| Compound | Symmetry | Functional | Remark | Mixing energy relative to Cu3AgO4 and Li3AgO4 in the Pmmm structure [meV/atom] |
|---|---|---|---|---|
| AgCu2LiO4 | Pmm2, No. 25 | r2SCAN | doubtful: the cell and its end members may not have kept one structure | -97.06 |